- NaMnSe$_2$ in I$\bar{4}$m2: SCAN magnetic moment 1.00 Bohr magnetons per atom
- CuV$_2$Te$_4$ in C2/m: PBEsol magnetic moment 0.49 Bohr magnetons per atom
- Fe4Ir in I4/m, +3% uniaxial strain along [110]: optB86b-vdW magnetic moment 2.18 Bohr magnetons per atom
- RuRh$_2$In in Fm$\bar{3}$m: MS-PBEl magnetic moment 0.98 Bohr magnetons per atom
- WTi$_3$N$_4$ in Pmm2: r²SCAN magnetic moment 0.24 Bohr magnetons per atom
- TiNiAs in P6$_3$/mmc, in the HfNiAs lattice: MS-PBEl magnetic moment 0.06 Bohr magnetons per atom
- Fe$_2$Co$_3$Si in P$\bar{3}$m1: PBEsol+SOC magnetic moment 1.63 Bohr magnetons per atom
- AlB2-type manganese diboride, +1.12% [0001]/[11$\bar{2}$0] shear strain: HSE06 magnetic moment 0.00 Bohr magnetons per atom; vs experiment: unstrained MnB2 (AlB2 type, P6/mmm): saturation moment per atom = 0.0833 μB (bulk magnetic measurements)
- ordered Hf$_{0.5}$Zr$_{0.5}$Mn$_2$ in F$\bar{4}$3m, [110] axis strained uniaxially by -0.5%: AM05 magnetic moment 0.46 Bohr magnetons per atom
- Ca$_4$Pt$_2$FeNiN$_2$ in I4/mmm, biaxially strained by +1.6% in the (001) plane: EV93 magnetic moment 0.19 Bohr magnetons per atom
- Fe2CoIr6 in P-31m: HSE06 magnetic moment 0.98 Bohr magnetons per atom
- Ni$_3$Au$_3$Pd$_2$ in C222: LDA magnetic moment 0.22 Bohr magnetons per atom